First-principles data

r2SCAN+SOC run on Ta4MoFe in P4/mmm finished: magnetic anisotropy constant K = 1.72 MJ/m³, E_MAE = 1.1 meV per magnetic atom
r2SCAN+SOC run on Fe8 Mn1 in #139 finished: magnetic anisotropy constant K = -0.19 MJ/m³, E_MAE = -0.014 meV per magnetic atom
r2SCAN+SOC run on Mn(PO4)F in P-1 finished: magnetic anisotropy constant K = 0.043 MJ/m³, E_MAE = 0.021 meV per magnetic atom
r2SCAN+SOC run on Co2 Mn3 in #166 finished: magnetic anisotropy constant K = -1.12 MJ/m³, E_MAE = -0.086 meV per magnetic atom
r2SCAN+SOC run on Co1 Ga2 Se4 in #164 finished: magnetic anisotropy constant K = 0.15 MJ/m³, E_MAE = 0.14 meV per magnetic atom
r2SCAN+SOC run on CaVO2 in R-3m finished: magnetic anisotropy constant K = 0.11 MJ/m³, E_MAE = 0.033 meV per magnetic atom
r2SCAN+SOC run on Co1 Rh1 Ti1 Zn1 in #216 finished: magnetic anisotropy constant K = -0.46 MJ/m³, E_MAE = -0.15 meV per magnetic atom
r2SCAN+SOC run on Bi2 F1 Gd1 O4 in #123 finished: magnetic anisotropy constant K = 0.045 MJ/m³, E_MAE = 0.035 meV per magnetic atom
r2SCAN+SOC run on rhombohedral Cr2Se3 finished: magnetic anisotropy constant K = -0.055 MJ/m³, E_MAE = -0.018 meV per magnetic atom
r2SCAN+SOC run on HfCoB4 in Cmmm finished: magnetic anisotropy constant K = 0.17 MJ/m³, E_MAE = 0.054 meV per magnetic atom
r2SCAN+SOC run on Zr2Fe2Ga in P4/mbm finished: magnetic anisotropy constant K = -0.13 MJ/m³, E_MAE = -0.034 meV per magnetic atom
r2SCAN+SOC run on Mn1 Pd1 Rh1 S4 in #74 finished: magnetic anisotropy constant K = 0.044 MJ/m³, E_MAE = 0.034 meV per magnetic atom, magnetic anisotropy field H_K = 0.44 T, magnetic hardness parameter = 0.94, theoretical (BH)_max = 13 kJ/m³
r2SCAN+SOC run on B4 Fe1 Hf1 in #65 finished: magnetic anisotropy constant K = 0.083 MJ/m³, E_MAE = 0.027 meV per magnetic atom
r2SCAN+SOC run on Au1 Rh1 V3 in #107 finished: magnetic anisotropy constant K = 0.21 MJ/m³, E_MAE = 0.094 meV per magnetic atom
r2SCAN+SOC run on Co1 Hf1 Ni2 in #123 finished: magnetic anisotropy constant K = -0.073 MJ/m³, E_MAE = -0.023 meV per magnetic atom
r2SCAN+SOC run on Ga1 Sn3 V12 in #47 finished: magnetic anisotropy constant K = 0.043 MJ/m³, E_MAE = 0.0054 meV per magnetic atom
r2SCAN+SOC run on Li5CrCl8 in Cmmm finished: magnetic anisotropy constant K = 0.0020 MJ/m³, E_MAE = 0.0033 meV per magnetic atom
r2SCAN+SOC run on Br6 K2 Rb1 V1 in #146 finished: magnetic anisotropy constant K = -0.16 MJ/m³, E_MAE = -0.35 meV per magnetic atom
r2SCAN+SOC run on Cr1 K1 O7 V2 in #13 finished: magnetic anisotropy constant K = 0.036 MJ/m³, E_MAE = 0.030 meV per magnetic atom
r2SCAN+SOC run on Co1 Hf1 Rh2 in #123 finished: magnetic anisotropy constant K = 0.18 MJ/m³, E_MAE = 0.066 meV per magnetic atom
r2SCAN+SOC run on Gd1 In1 O4 Rb2 in #164 finished: magnetic anisotropy constant K = 0.037 MJ/m³, E_MAE = 0.030 meV per magnetic atom
r2SCAN+SOC run on MnNi3 in P63/mmc finished: magnetic anisotropy constant K = 0.49 MJ/m³, E_MAE = 0.034 meV per magnetic atom, magnetic anisotropy field H_K = 0.81 T, magnetic hardness parameter = 0.52, theoretical (BH)_max = 451 kJ/m³ [experimental value: MnNi3 (L1_2, Pm-3m): magnetic anisotropy constant = 0.03 MJ/m³]
r2SCAN+SOC run on Fe1 La1 Ni1 P2 in #119 finished: magnetic anisotropy constant K = 0.21 MJ/m³, E_MAE = 0.11 meV per magnetic atom
r2SCAN+SOC run on Co1 Ir2 Mo1 in #63 finished: magnetic anisotropy constant K = 1.22 MJ/m³, E_MAE = 0.41 meV per magnetic atom
r2SCAN+SOC run on Co1 Pt2 in #141 finished: magnetic anisotropy constant K = -0.91 MJ/m³, E_MAE = -0.24 meV per magnetic atom
r2SCAN+SOC run on Fe6 Ga1 Si1 in #123 finished: magnetic anisotropy constant K = 0.089 MJ/m³, E_MAE = 0.0087 meV per magnetic atom, magnetic anisotropy field H_K = 0.12 T, magnetic hardness parameter = 0.19, theoretical (BH)_max = 165 kJ/m³
r2SCAN+SOC run on Mn1 Ni6 V1 in #123 finished: magnetic anisotropy constant K = 0.18 MJ/m³, E_MAE = 0.051 meV per magnetic atom, magnetic anisotropy field H_K = 0.67 T, magnetic hardness parameter = 0.70, theoretical (BH)_max = 95 kJ/m³
r2SCAN+SOC run on In5 Mn1 Y1 in #123 finished: magnetic anisotropy constant K = 0.054 MJ/m³, E_MAE = 0.056 meV per magnetic atom
r2SCAN+SOC run on Fe6 Mg1 Sn6 in #191 finished: magnetic anisotropy constant K = -1.12 MJ/m³, E_MAE = -0.26 meV per magnetic atom
r2SCAN+SOC run on Co1 Cu1 Ge2 Y1 in #119 finished: magnetic anisotropy constant K = 0.10 MJ/m³, E_MAE = 0.053 meV per magnetic atom, magnetic anisotropy field H_K = 1.1 T, magnetic hardness parameter = 1.59, theoretical (BH)_max = 10 kJ/m³
r2SCAN+SOC run on Ni1 Pt1 V1 in #47 finished: magnetic anisotropy constant K = 0.096 MJ/m³, E_MAE = 0.046 meV per magnetic atom
r2SCAN+SOC run on Na3CrCl6 in P-31c finished: magnetic anisotropy constant K = -0.0033 MJ/m³, E_MAE = -0.0049 meV per magnetic atom